{"compound": "CaPb3", "space_group": "Pm-3m, No. 221", "method": "PBE", "remark": "doubtful", "electronic DOS in a window of about ±0.4 eV centered on the Fermi energy [states/eV per atom]": 0.462}
{"compound": "β-brass (CuZn)", "space_group": "Pm-3m, No. 221", "system": "Hf incorporated on the Zn sublattice, 1 in 16", "method": "WC", "electronic DOS in a window of about ±0.4 eV centered on the Fermi energy [states/eV per atom]": 0.334}
{"compound": "InGa2AsSb2", "space_group": "P3m1", "method": "LDA", "electronic DOS in a window of about ±0.4 eV centered on the Fermi energy [states/eV per atom]": 0.097}
{"compound": "WReS4", "space_group": "C2/m, No. 12", "method": "r²SCAN+D3(BJ)", "electronic DOS in a window of about ±0.4 eV centered on the Fermi energy [states/eV per atom]": 0.405}